First-principles data

Within DFT-LDA, a parallel bilayer of H-WTe2 on HfS2 in AbC BcB stacking (stacking notation starts at the bottom, capitals mark anions, common in-plane lattice imposed on the layers) (remark: not checked against measurements; rough, as the gap is nearly or fully closed) is found to have an energy relative to AbC AbA stacking of 16.97 meV per unit cell, an interlayer spacing between the facing atomic planes of 3.119 Å, an electrostatic potential step (vacuum above minus below) of 484.3 mV, an interlayer shear mode of rigid layers of 13.1 cm-1 and an interlayer breathing mode of rigid layers of 29.1 cm-1.
a bilayer of HfSSe (Se-Hf-S from the bottom) on HfS2 in AbC BaC stacking (sites lettered from the bottom, anions in capitals, strained to a common lattice) was studied in HSE06 on r²SCAN+rVV10 geometries (remark: not checked against measurements), where its valence band maximum relative to the vacuum above (at Γ) equals -6.272 eV, its share of the valence band maximum on layer 1 from the bottom equals 0.00 %, its share of the valence band maximum on layer 2 from the bottom equals 100 %, its conduction band minimum relative to the vacuum above (at M) equals -4.918 eV, its share of the conduction band minimum on layer 1 from the bottom equals 90 % and its share of the conduction band minimum on layer 2 from the bottom equals 10 %.
Cr on Al's site in wurtzite AlN (P63mc) (charge -1, spin 2, about C3v symmetry, nucleus: Al with 4 N at 1.85 to 1.91 Å, 3.08 Å from the atom with the most spin, mean of 3 alike) was studied in PBEsol on HSE06 geometries, where its quadrupole coupling eQVzz/h of ²⁷Al equals -1.82 MHz and its net spin on the atom (in its Voronoi cell) equals 0.006 electrons.
Within r²SCAN+rVV10//rev-vdW-DF2, the reaction Ta(CH3OH)N* → TaN* + CH3OH* on N-terminated ε-TaN(10-11) (remark: the same calculation in rev-vdW-DF2 missed its lab check) is found to have an activation barrier from the adsorbed reactant of 0.99 eV.
Within r²SCAN, an O atom (bonded to 1 Ga and 3 Zn; to 1 Ga and 2 Zn without the defect; 3.10 Å from the defect) at an O vacancy (charge 0; the missing O was bonded to 4 Zn; nearest metals Zn at 1.3 Å, Zn at 1.7 Å, Zn at 1.8 Å, Zn at 2.9 Å and Zn at 3.5 Å) in amorphous Ga-Zn mixed oxide with a molar Ga-to-Zn ratio of 1:5 (remark: not checked against measurements; a learned potential made the glass; with the core hole its sign may differ) is found to have an initial-state O 1s binding-energy shift (relative to its element's mean in the defect-free film) of -0.16 eV and an initial-state O 1s binding-energy shift (relative to the same atom without the defect) of 0.22 eV.
The reaction Si-H + CH3OH → Si-OCH3 + H2 of one molecule with one Si-H bond in hydrogenated amorphous silicon carbide (a-SiC:H, 42 at.% H, Si40C44H60 cell) (at one 1.5 Å bond picked for a low transition state and for a low product, with the attacked Si bonded to 1 H and 3 C, and the leaving H to 1 Si) was studied in r²SCAN on r²SCAN+rVV10 geometries (remark: the same calculation in r2SCAN+rVV10 missed its lab check on reaction energies; the glass is a bond-switching model), where its reaction energy (from the free gas and the empty glass, with the by-product removed to the gas, negative if favourable) equals -0.78 eV.
An O atom (bonded to 2 Ga and 1 Zn; 3.28 Å from the defect) at interstitial H (charge -1; as H on metal; nearest metals In at 1.9 Å, In at 2.1 Å, Zn at 2.7 Å, Zn at 2.9 Å and In at 3.1 Å) in a-In–Ga–Zn–O with cation ratio In:Ga:Zn = 5:1:6 was studied in HSE06 on r²SCAN geometries (remark: such values missed their lab check; a learned potential made the glass; usually not the lowest form at this charge), where its quadrupole coupling C_Q of ¹⁷O equals 5.63 MHz.
gaseous InMe3(SMe2) (name: (dimethyl sulfide)trimethylindium) was studied in CCSD(T)//ωB97X-D3(BJ) (remark: not checked against measurements; the ion is at best metastable), where its anion vertical detachment energy (the anion is in loosely held pieces) equals 1.16 eV.
Diffusion of In-site Y via In vacancies in zinc-blende InP (path: the lowest for long-range travel, charge -3) was studied in r²SCAN (remark: a rival form or path lies close; this method missed its lab check), where its lowest principal value of the saddle's elastic dipole less the ground state's orientation average (positive if it expands the crystal) equals -6.0 eV, its middle principal value of the saddle's elastic dipole less the ground state's orientation average (positive if it expands the crystal) equals 0.9 eV and its highest principal value of the saddle's elastic dipole less the ground state's orientation average (positive if it expands the crystal) equals 3.4 eV.
Cr diffusing interstitially in α-BeO (path: the lowest for long-range travel, charge 0) was studied in HSE (remark: not checked against measurements), where its migration barrier equals 1.78 eV and its migration volume (positive if pressure raises the barrier) equals 1.6 Å³.
An O atom (bonded to 4 Zn; 3.76 Å from the defect) at an O vacancy holding two H (charge +2; as one H on metal and a hydroxyl; the missing O was bonded to 1 In and 3 Zn; nearest metals Zn at 1.7 Å, In at 1.9 Å, Zn at 2.2 Å, Zn at 2.7 Å and In at 3.3 Å) in amorphous In-Zn mixed oxide with a molar In-to-Zn ratio of 1:2 was studied in HSE06 on r²SCAN geometries (remark: such values missed their lab check; a learned potential made the glass), where its quadrupole coupling C_Q of ¹⁷O equals 2.00 MHz.
The recoil ejection of Si from the surface of Si(111), with one Cl on each top Si atom (kick along the outward normal to the Si atom, which has 4 Si-Si bonds to the surface and lies 2.83 Å below the highest atom, 1.15 nm² cell at 0 K, one trajectory after a recoil of 14.1 eV) was studied in r²SCAN molecular dynamics, where its magnetic moment within the Si's atomic spheres (at 49.03 fs) equals 0.03 μB, its magnetic moment within the Si's atomic spheres (at 57.19 fs) equals 0.02 μB, its magnetic moment within the Si's atomic spheres (at 67.77 fs) equals 0.14 μB, its magnetic moment within the Si's atomic spheres (at 80.15 fs) equals 0.26 μB, its magnetic moment within the Si's atomic spheres (at 92.57 fs) equals 0.34 μB and its magnetic moment within the Si's atomic spheres (at 110.62 fs) equals 0.46 μB.
An O atom (bonded to 3 In and 1 Zn; 3.80 Å from the defect) at an O vacancy with one H 2.5 Å away (charge -1; as H on metal; the missing O was bonded to 4 In; the metals nearest to the vacant site are In at 1.9 Å, In at 2.0 Å, In at 2.5 Å, In at 2.7 Å and Ga at 3.6 Å) in amorphous InGaZnO4 of low density (5.53 g/cm³) was studied in HSE06 on r²SCAN geometries (remark: such values missed their lab check; a learned potential made the glass; metals trap two of the electrons, and in HSE06 such forms are almost never as stable as charge +1; includes a lasting rearrangement of the glass), where its quadrupole coupling C_Q of ¹⁷O equals -1.47 MHz.
C at the O position (CO) in rutile SnO2 (total spin moment of 0 μB in the +4 charge state and 1 μB in the +3 charge state, with a metastable structure in the +3 charge state) was studied in HSE (remark: it has rearranged away from the named sites; one charge is never the lowest (negative U); the same atoms are lower as another defect; an unsure charge correction; from an extrapolated curve; such barriers missed their lab check, and real ones can be far lower), where its classical capture barrier from the configuration-coordinate curves (electron capture at charge +4) equals 0.02 eV, its Marcus capture barrier (electron capture at charge +4) equals 0.03 eV and its Marcus capture barrier (hole capture at charge +3) equals 0.68 eV.
A Ga atom (neighbours O at 1.81, 1.84 and 1.85 Å; H at 1.69 Å; nearest metal Zn at 2.87 Å; 1.69 Å from the defect) at an O vacancy with one H 3.4 Å away (charge -1; as H on metal; the missing O was bonded to 1 Ga and 3 Zn; the metals nearest to the vacant site are Zn at 1.5 Å, Ga at 1.6 Å, Zn at 2.8 Å, Zn at 3.3 Å and Zn at 3.4 Å) in a-In–Ga–Zn–O with cation ratio In:Ga:Zn = 1:1:2 was studied in r²SCAN ΔSCF (remark: not checked against measurements; a learned potential made the glass; metals trap two of the electrons, and in HSE06 such forms are almost never as stable as charge +1; without the cell's charged background, about 0.2 eV higher per unit of positive charge), where its core-level Ga 2p binding-energy shift (relative to its element's mean in the defect-free film) equals 0.37 eV.
A C atom (in C8H22N2Si; bonded to 3 C and N; C-C 1.52 to 1.53 Å, C-N 1.54 Å) of reacted SiH2(NHtBu)2 (turned into C8H23N2Si (with H from the slab, on Ru)) on (0001) surface of ruthenium with every fcc hollow occupied by one hydrogen atom (areal coverage of 0.63 per square nanometer) was studied in PBEsol ΔSCF on r²SCAN+rVV10 geometries (remark: its lab check passed, but had no case like this; other products may be lower; the hole is probably overscreened in this small cell; a charge-transfer final state, so the main line may lie higher), where its core-level C 1s binding energy (from the Fermi level, calibrated to one measured line) equals 287.26 eV.
SiHCl3* dissociating to SiCl3* + H* on Ni/Si-terminated NiSi(111) at 1.9 Me-amd/nm² (1.54 nm² cell, Me-amd: N,N'-dimethylacetamidinate) was studied in harmonic transition-state theory on RPBE//rev-vdW-DF2 (remark: the layer rearranges into a higher form than its reference, and a lower one may exist; the search may have missed a lower arrangement of the layer; may be too fast, as any rise to the separated fragments isn't counted; the reactant is unbound in this method, so this means little), where its log10 of the forward rate constant in s⁻¹ (200 °C) equals 10.8, its log10 of the forward rate constant in s⁻¹ (300 °C) equals 11.0 and its log10 of the forward rate constant in s⁻¹ (400 °C) equals 11.2.
Within RPBE//rev-vdW-DF2, *MoI4 → *MoI3 + *I on CH3*-precovered Mo(110), 7.1 CH3* nm⁻² (surface cell area 1.12 nm²) (remark: the layer rearranges into a higher form than its reference, and a lower one may exist) is found to have an energy of the transition state relative to the gas-phase reactant of 2.59 eV.
the elementary step CH3C(O)2CHC(C)O* + * → CH3C(O)2CHCO* + C* on Rh(100) was studied in rev-vdW-DF2 (remark: this method missed its lab check), where its activation barrier from the adsorbed reactant equals 0.84 eV.
SiH2CH3 adsorbed on Ru/Si-terminated CsCl-type RuSi(110) precovered with 14.4 Si per nm² (0.97 nm² cell) was studied in rev-vdW-DF2 (remark: this method missed its lab check on clean surfaces; the surface itself rearranges), where its formation energy (against CH4(g), SiH4(g) and H2(g)) equals -0.19 eV and its change in adsorption energy from the clean surface (positive if weaker) equals 0.97 eV.
the reaction Ir(cod)(Cp)* → Ir(cyclo[CCH2CH2CHCHCH2CH2CH])(Cp)* + H* on Ir(111) precovered with 5.6 CO per nm² (1.61 nm² cell, cod: 1,5-cyclooctadiene) was studied in rev-vdW-DF2 (remark: this method missed its lab check on clean surfaces' barriers; any barrier to entering the layer is left out), where its energy of the transition state relative to the gas-phase reactant equals -0.35 eV.
Zn at the Ga position neighboring Li at the Ga position (ZnGa–LiGa) in wurtzite GaN (P63mc) (total spin moment of 1 μB in the 0 charge state and 2 μB in the -1 charge state, with a metastable structure in the 0 charge state) was studied in DD-r²SCAN (remark: may be a broken-symmetry spin state), where its mass-weighted displacement ΔQ between the charge states (0/-1) equals 1.86 amu^½ Å and its largest displacement of an atom between the charge states (0/-1) equals 0.22 Å.
B at the As position (BAs) in B3 AlAs (charge q = 0, 2S = 2, n_def = 1×10²⁰ cm⁻³) was studied in PBEsol (partly with r²SCAN force constants) + T-matrix and Boltzmann transport (remark: the same calculation in r2SCAN missed its lab check; leaves out scattering by the defect's spin or reorientation; rough, as its electronic state depends on the k-points; sensitive to a small gap between the defect's levels), where its lattice thermal conductivity at 200 K equals 34.1 W/(m K), its lattice thermal conductivity at 400 K equals 20.8 W/(m K) and its lattice thermal conductivity at 600 K equals 15.3 W/(m K).
Within r²SCAN + Landauer transport, substitutional Ta on Cu sites at the θ-CuAl2 (112)[1-10] symmetric tilt boundary (1.21 solute atoms/nm²) (remark: this method missed its lab check on pure metals' clean boundaries; may include another fault beside the boundary; a lower structure may exist; may not be converged) is found to have a specific resistance added to the clean boundary's of 0.288 fΩ m², a specific resistance of 0.876 fΩ m², a mean electron reflection probability of 46.6 % and a Landauer conductance per area of 0.5314 ×10¹⁵ S/m².
Ge at the Zr position neighboring F at the O position (GeZr–FO) in monoclinic ZrO2 (charge 0, spin 1/2, on the O site with 3 Zr at a mean 2.09 Å, about C1 symmetry, nucleus: O with 1 Ge at 1.83 Å and 2 Zr at 2.07 to 2.17 Å, 1.83 Å from the atom with the most spin) was studied in HSE (remark: this charge is never the stable one), where its isotropic ¹⁷O hyperfine coupling a equals -44.2 MHz, its axial ¹⁷O hyperfine coupling b (A∥ = a + 2b) equals -11.7 MHz, its quadrupole coupling eQVzz/h of ¹⁷O equals -4.01 MHz, its field-gradient asymmetry η equals 0.24, its net spin on the atom (in its Voronoi cell) equals 0.068 electrons and its net s spin on the atom (in its PAW sphere) equals 0.005 electrons.
Within HSE, Cr on Hf's site in HfZrO4 (Pc) (polar orthorhombic phase, Hf and Zr in alternate (001) planes, charge -2, spin 2, about C1 symmetry, nucleus: Zr with 7 O at 2.05 to 2.24 Å, 3.39 Å from the atom with the most spin) (remark: hardly checked against measurements for such a metal; the isotropic part is numerically unsure by about 3 MHz; the isotropic part lacks core polarization) is found to have an isotropic ⁹¹Zr hyperfine coupling a of -0.95 MHz.
A Cl atom (bonded to Si, and to Al of the surface) of intact adsorbed SiMe3Cl on bare α-Al2O3 (1-102) substrate (areal coverage of 0.82 per square nanometer) was studied in PBEsol ΔSCF on r²SCAN+rVV10 geometries (remark: its lab check passed, but had no case like this; at best metastable, as a reacted form is lower), where its core-level Cl 2p3/2 binding energy (from the vacuum level of the adsorbate-free surface, calibrated to one measured line) equals 205.48 eV.
Within r²SCAN, the 11 O atoms (those within 4 Å of the defect) at an O vacancy holding one H (charge +1; as H on metal; the missing O was bonded to 1 In, 2 Ga and 1 Zn; nearest metals Ga at 1.8 Å, In at 2.0 Å, Ga at 2.6 Å, Zn at 3.1 Å and Ga at 3.2 Å) in a-In–Ga–Zn–O with cation ratio In:Ga:Zn = 3:2:1 (remark: not checked against measurements; a learned potential made the glass; without the cell's charged background, about 0.2 eV higher per unit of positive charge) is found to have a mean initial-state O 1s binding-energy shift (relative to the same atoms without the defect) of 0.09 eV.
Within r²SCAN with a full core hole, an O atom (neighbours Ga at 1.86 Å (which has 5 O), Ga at 1.89 Å (5 O), In at 2.11 Å (5 O)) in a-In–Ga–Zn–O with cation ratio In:Ga:Zn = 1:4:1 (pristine, quenched model 7, 1 eV broadening, energies calibrated against the measured ZnO peak) (remark: such values missed their lab check; a learned potential made the glass) is found to have an onset of the O K-edge absorption (where the cross-section reaches 0.25 Mb) of 532.02 eV, a centroid of the O K-edge absorption (over 528 to 548 eV) of 538.71 eV, a peak energy of the O K-edge absorption (1st of 2 peaks) of 534.9 eV and a peak energy of the O K-edge absorption (2nd of 2 peaks) of 538.9 eV.
Within HSE, a B-site vacancy neighboring C at the N position (VB–CN) in c-BN (charge 0, spin 1, about C3v symmetry, nucleus: N with 4 B at 1.56 to 1.58 Å, 2.46 Å from the atom with the most spin, mean of 6 alike) is found to have a net p spin on the atom (in its PAW sphere) of 0.029 electrons.
the Σ7 (111) twist GB in fcc Cu containing Ta (0.86 solute atoms/nm²) was studied in GGA-PBEsol (remark: the same calculation in r2SCAN missed its lab check), where its segregation energy from its most stable site in bulk Cu (negative if bound) (most stable site) equals -0.32 eV.
Within DD-r²SCAN, Co at the Mg position (CoMg) in MgO (Fm-3m) (total spin moment of 0 μB in the +1 charge state and 1 μB in the 0 charge state, with a metastable structure in the 0 charge state) (remark: the spin is unsure; a lower electronic state was found; such values missed their lab check) is found to have a vertical emission energy if radiative (electron capture at charge +1) of 3.77 eV, a vertical photoionization energy (electron release from charge 0) of 7.38 eV, a vertical emission energy if radiative (hole capture at charge 0) of 1.24 eV and a vertical photoionization energy (hole release from charge +1) of 4.85 eV.